Simulation summary

Compound & Symmetry & Method & Result \\
\hline
cesium cadmium sulfide Cs$_{2}$CdS$_{2}$ & Ibam, #72 & r²SCAN & average volume per atom 35 Å³ per atom \\
cesium sodium thallium fluoride Cs$_{2}$NaTlF$_{6}$ & Fm-3m, #225 & HSEsol & ΔE$_{f}$ -2.6 eV per atom \\
scheelite-type NaBiMo$_{2}$O$_{8}$ & I-4, #82 & r2SCANh & calculated bandgap 3.6 eV \\
barium niobium molybdenum oxide Ba$_{2}$NbMoO$_{6}$ & Fm-3m, #225 & HSE & ΔE$_{f}$ -2.8 eV per atom \\